Calculated properties

MgCu2Zn4 [R-3m, #166], (0001) facet, 18.5 Å film
functional: mBEEF
remark: doubtful: it includes the strain energy of another functional's geometry
specific surface energy: 1.02 J/m2

SrZn3 [Pmmn, #59], (1 0 0) facet, 8.6 Å film
functional: OFR2
remark: doubtful: it includes the strain energy of another functional's geometry
specific surface energy: 0.86 J/m2

ZrNb2Mo [P4/mmm, #123], (1 1 0) facet, 4.6 Å film
functional: HSE06
remark: doubtful: it includes the strain energy of another functional's geometry
specific surface energy: 2.13 J/m2

inverse Heusler Mn2CoGa, (1 1 0) facet, 6.0 Å film
functional: PBEsol
remark: doubtful
specific surface energy: 2.61 J/m2